Calculated properties

(001)-oriented V<sub>8</sub>Mo<sub>3</sub> surface in C2/m, no. 12, 11.3-Å-thick slab by HSE06 hybrid DFT (remark: doubtful: it includes the strain energy of another functional's geometry) -> specific surface energy 3.10 J m⁻²
(11-20)-oriented Ni<sub>2</sub>CuIn<sub>2</sub> surface in P3m1, no. 156, 8.4-Å-thick slab by DFT-LDA -> electronic density of states near the Fermi level (within about 0.2 eV) 0.635 states/eV per atom
HCuOF in P2<sub>1</sub>/c, no. 14, neutral vacant O site, periodic cell with 32 atoms by HSE06 hybrid DFT -> mean radial displacement of the defect's first coordination shell (positive outward) 0.178 Å, maximum host-atom displacement 0.634 Å
LuYO<sub>4</sub>, (010)-cut slab, film thickness ~7 Å, plane indexed on the ordered lattice by r2SCAN meta-GGA -> computed energy band gap 3.19 eV
(110)-oriented MgInBi surface in F-43m, no. 216, 12.4-Å-thick slab by SG4 -> specific surface energy 0.53 J m⁻²
Sr<sub>2</sub>RuZnO<sub>6</sub> in C2/m, no. 12, K replacing Sr, 1 of 8 replaced by PBEsol+DMFT -> largest lasting magnetic moment of any d shell in the paramagnetic regime 1.504 μ_B, instantaneous d-shell moment (maximum over sites) 2.127 μ_B
La<sub>4</sub>NS<sub>3</sub>Cl<sub>3</sub> in P6<sub>3</sub>mc, no. 186, C replacing N, 1 of 4 replaced by r²SCAN+D3(BJ)-ATM -> net spin magnetization integrated over the cell 1 μ_B, largest local magnetic moment (spin contribution) 0.577 μ_B
Fe<sub>3</sub>Pt<sub>2</sub>Pd<sub>2</sub>Ni<sub>3</sub> in P4mm, no. 99, Co replacing Ni (next to 4 Fe, 4 Ni and 4 Pt), 16.7% Co substitution by DFT-LDA -> electronic density of states near the Fermi level (within about 0.4 eV) 1.191 states/eV per atom, spin polarisation near the Fermi level -37.75 %, net spin magnetization integrated over the cell 23.79 μ_B, largest local magnetic moment (spin contribution) 2.820 μ_B
GaGeSe in R-3m by r²SCAN+D3(BJ) -> E<sub>f</sub> -0.45 eV atom⁻¹
copper zinc silicon sulfide in Pc, no. 7 by rev-vdW-DF2 -> computed maximum gap around the Fermi energy 1.687 eV, computed energy gap between occupied and unoccupied states 1.687 eV; vs experimental value: Cu2ZnSiS4 (orthorhombic, wurtzite-derived, Pmn21): band gap = 3.04 eV
(110)-oriented V<sub>2</sub>CrCo surface in P4/mmm, no. 123, 8.1-Å-thick slab by PET-OMat-S (machine-learned potential) -> specific surface energy 2.66 J m⁻²
(001)-oriented TiGa surface in I4<sub>1</sub>/amd, no. 141, 9.6-Å-thick slab by DFT (PBEsol) -> electronic density of states near the Fermi level (within about 0.2 eV) 0.763 states/eV per atom
(11-20)-oriented Pt<sub>3</sub>Pd<sub>2</sub>Zn<sub>4</sub> surface in P-3m1, no. 164, 4.3-Å-thick slab by OFR2 -> work function φ 4.84 eV
Ga<sub>6</sub>AlAs<sub>7</sub> in C2, no. 5, neutral F in an interstitial position, 56-atom supercell, referenced to the pure elements by HSE06 hybrid DFT (remark: doubtful: it includes the strain energy of another functional's geometry) -> E<sub>form</sub> -1.78 eV
Ru2ZnAl3 in P4/mmm by DFT-LDA -> electronic density of states near the Fermi level (within about 0.2 eV) 0.282 states/eV per atom
(100)-oriented LaO<sub>2</sub> surface in Immm, no. 71, 11.1-Å-thick slab by HSE12+SOC -> E<sub>vac</sub> − E<sub>CBM</sub> 1.78 eV
Co<sub>2</sub>Ag<sub>2</sub>Cu in R3m, no. 160, neutral vacant Co site (next to 3 Ag, 6 Co and 3 Cu), 35-atom supercell, referenced to the pure elements by DFT (PBEsol) -> E<sub>form</sub> 0.99 eV
D022 tantalum trialuminide in I4/mmm, no. 139, Mg replacing Al (site 1 of 2), 1 of 27 replaced by r2SCAN meta-GGA -> cell length a 3.847 Å, length of lattice vector c 8.516 Å, mean dopant–neighbour distance over the 12 closest atoms 2.838 Å, relative variation of the volume per atom 0.719 %
Ta<sub>2</sub>PdC in R-3m, no. 166, neutral N in an interstitial position, periodic cell with 28 atoms by HISS -> electronic density of states near the Fermi level (within about 0.4 eV) 0.390 states/eV per atom
Hf<sub>2</sub>NiAsP in P6<sub>3</sub>/mmc, no. 194, Ag replacing Ni, 1 of 6 replaced by TM (remark: doubtful: it includes the strain energy of another functional's geometry) -> substitutional energy 3.07 eV
CsHgBiF<sub>6</sub> in P312, no. 149, neutral F self-interstitial, 27-atom supercell, referenced to the pure elements by DFT-LDA (remark: doubtful: it includes the strain energy of another functional's geometry) -> E<sub>form</sub> -0.86 eV
Sn<sub>2</sub>HfF<sub>8</sub>, Ga replacing Sn in a sheet, 1 of 8 replaced by HISS (remark: doubtful) -> valence band maximum below the vacuum level 6.09 eV
(11-20)-oriented HgZn<sub>3</sub>S<sub>3</sub>Te surface in P3m1, no. 156, 4.0-Å-thick slab by EV93 -> valence band maximum below the vacuum level 5.58 eV
IrPTe in P213, (001) surface, 6.0 Å film by HISS (remark: doubtful: it includes the strain energy of another functional's geometry) -> specific surface energy 1.29 J m⁻²
WV<sub>2</sub>O<sub>6</sub> in P4<sub>2</sub>/mnm, no. 136, Pd replacing vanadium, 1 of 8 replaced by r2SCAN meta-GGA -> substitutional energy 5.53 eV
Ba<sub>5</sub>P<sub>3</sub> in P6<sub>3</sub>/mcm, no. 193 by PET-MAD-S 1.6 (machine-learned potential) -> V/N 35.2 Å3/atom
Mo2IrCo in P4/mmm, Mn substituting for Co, 1 in 8 by r²SCAN+rVV10 -> electronic density of states near the Fermi level (within about 0.4 eV) 0.722 states/eV per atom
Hg<sub>4</sub>PoTe<sub>3</sub> in Pm-3m, no. 221 by r2SCAN meta-GGA -> V/N 28.8 Å3/atom
TiMoB4 in P6/mmm by r2SCAN meta-GGA -> electronic density of states near the Fermi level (within about 0.4 eV) 0.337 states/eV per atom
Zr<sub>5</sub>Te<sub>6</sub> in P-3m1, no. 164, Nb replacing Zr (site 1 of 4), 1 of 15 replaced by DFT (PBEsol) -> electronic density of states near the Fermi level (within about 0.4 eV) 0.640 states/eV per atom
Ta<sub>5</sub>Pt in C2/m, no. 12 by DFT (PBEsol) -> E<sub>f</sub> -0.27 eV atom⁻¹
(110)-oriented La<sub>2</sub>NSeF surface in C2/m, no. 12, 7.6-Å-thick slab by HISS (remark: doubtful: the cells may differ in a second way, such as a distortion that only some of them made, so their differences needn't come from the stated change) -> computed energy band gap 2.86 eV